Calculations on the reaction Mo(CO)6 → Mo(CO)5* + CO at a full inhibitor layer of 2,2,6,6-tetramethyl-3,5-heptanedione (enol) (bound by Hthd + OH* → C11H19O2* + H2O; 1.4 per nm²), less one molecule per cell, on amorphous SiO2 with 4.1×10¹⁴ OH/cm² (1.45 nm² supercell, gas pressure 10 Pa) with transition-state theory on rev-vdW-DF2//r2SCAN+rVV10 (remark: not checked against measurements; one patch of a glass that a learned potential made; the slab has a lower form; with estimated vibrations) yield an Ea for desorption of the gaseous product (Arrhenius, 250 °C) of 0.17 eV and a log10 of the rate coefficient for desorption of the gaseous product in s⁻¹ at 250 °C of 11.9. With transition-state theory on HSE06-D3(BJ)//r2SCAN+rVV10, we obtain for the reaction [C4H4N]* + HfCl4 → Cl* + [C4H4N]HfCl3 at a full inhibitor layer of pyrrole (bound by pyrrole + OH* → C4H4N* + H2O; 3.3 per nm²) on amorphous HfO2 with 6.7×10¹⁴ OH/cm² (1.19 nm² supercell, gas pressure 10 Pa) (remark: not checked against measurements; in the adsorbed product the ligand only bridges to the surface; one patch of a glass that a learned potential made; other bonds change too; with estimated vibrations) an Ea for desorption of the gaseous product (Arrhenius, 250 °C) of 1.03 eV and a log10 of the rate coefficient for desorption of the gaseous product in s⁻¹ at 250 °C of 9.4. Calculations on the reaction N-H* + HfCl4 → N-HfCl3* + HCl on amorphous Si3N4 with 4.3 NH2 and 4.3 NH per nm² (1.16 nm² cell, gas at 10 Pa) with transition-state theory on rev-vdW-DF2//r2SCAN+rVV10 (remark: not checked against measurements; its edge-sharing tetrahedra may be unusually reactive; one patch of a glass that a learned potential made; the slab has a lower form) yield an Ea for desorption of the gaseous product (Arrhenius, 250 °C) of 0.38 eV and a log10 of the rate coefficient for desorption of the gaseous product in s⁻¹ at 250 °C of 12.1. With transition-state theory on r2SCAN+rVV10, we obtain for the reaction Ge-H* + Hf(NMe2)4 → Ge-Hf(NMe2)3* + HNMe2 (Hf(NMe2)4 = tetrakis(dimethylamido)hafnium) on Si0.5Ge0.5(100)-(2×1) with the dangling bond of each dimer atom saturated by one H (1.22 nm² supercell, gas pressure 10 Pa) (remark: not checked against measurements; one random arrangement of the alloy) an Ea for desorption of the gaseous product (Arrhenius, 250 °C) of 0.62 eV, a log10 of the prefactor of desorption of the gaseous product in s⁻¹ at 250 °C of 18.1 and a log10 of the rate coefficient for desorption of the gaseous product in s⁻¹ at 250 °C of 12.1. With transition-state theory on ωB97M-V//r2SCAN+rVV10, we obtain for the reaction O-H* + SiH2Cl2 → O-SiH2Cl* + HCl on amorphous Al2O3 with 7.2×10¹⁴ OH/cm² (1.11 nm² supercell, gas pressure 10 Pa) (remark: not checked against measurements; one patch of a glass that a learned potential made; other bonds change too; the slab has a lower form) an Ea for desorption of the gaseous product (Arrhenius, 250 °C) of 0.37 eV and a log10 of the rate coefficient for desorption of the gaseous product in s⁻¹ at 250 °C of 11.5. With transition-state theory on HSE06-D3(BJ)//r2SCAN+rVV10, we obtain for the reaction [C4H10O3P]H* + Hf(NMe2)4 → [C4H10O3P]Hf(NMe2)3* + HNMe2 (Hf(NMe2)4 = tetrakis(dimethylamido)hafnium) at a full inhibitor layer of butylphosphonic acid (bound by BuPO3H2 + OH* → PC4H10O3* + H2O; 3.4 per nm²), less one molecule per cell, on amorphous TiO2 with 4.1×10¹⁴ OH/cm² (1.46 nm² supercell, gas pressure 10 Pa) (remark: not checked against measurements; an upper limit; one patch of a glass that a learned potential made; the reference layer relaxed to a lower form; with estimated vibrations) an Ea for desorption of the gaseous product (Arrhenius, 250 °C) of 0.48 eV, a log10 of the rate coefficient for desorption of the gaseous product in s⁻¹ at 250 °C of 13.0 and a base-10 logarithm of the reactive sticking coefficient, 250 °C of 0.0. With transition-state theory on ωB97M-V//r2SCAN+rVV10, we obtain for the reaction [C2H5O]* + HfCl4 → Cl* + [C2H5O]HfCl3 at a full inhibitor layer of ethanol (bound by EtOH + OH* → C2H5O* + H2O; 4.7 per nm²) on amorphous Ta2O5 with 4.7×10¹⁴ OH/cm² (1.27 nm² supercell, gas pressure 10 Pa) (remark: not checked against measurements; in the adsorbed product the ligand only bridges to the surface; one patch of a glass that a learned potential made; the slab has a lower form; with estimated vibrations) an Ea for desorption of the gaseous product (Arrhenius, 250 °C) of 1.41 eV and a log10 of the rate coefficient for desorption of the gaseous product in s⁻¹ at 250 °C of 5.7. Calculations on the reaction CoCp(CO)2 → Co(C5H5)(CO)* + CO (CoCp(CO)2 = dicarbonyl(cyclopentadienyl)cobalt) on Cu2O(100) with a bridging OH density of 5.6 nm⁻², as a model of the native oxide on Cu (1.43 nm² supercell, gas pressure 10 Pa) with transition-state theory on r2SCAN+rVV10 (remark: not checked against measurements; a structure isn't fully relaxed) yield an Ea for desorption of the gaseous product (Arrhenius, 250 °C) of 0.65 eV, a log10 of the prefactor of desorption of the gaseous product in s⁻¹ at 250 °C of 15.4 and a log10 of the rate coefficient for desorption of the gaseous product in s⁻¹ at 250 °C of 9.2.